Calculated properties

1. monoclinic BiO₄Sc (P2/c): HSE static dielectric constant 16.3
2. monoclinic Ag₂AlGaS₂Se₂ (C2): Boltzmann equation in r2SCAN share of the lattice thermal conductivity that is tunnelling between modes at 300 K by the Boltzmann equation in r2SCAN 20.78 %, ratio of the best direction's lattice thermal conductivity to the worst's at 300 K by the Boltzmann equation in r2SCAN 1.43, lattice thermal conductivity in its worst direction at 300 K by the Boltzmann equation in r2SCAN 0.52 W/(m K), mean width of the phonons, as a share of their frequency, at 300 K by the Boltzmann equation in r2SCAN 5.19 %, mean lattice thermal conductivity at 300 K by the Boltzmann equation in r2SCAN 0.61 W/(m K)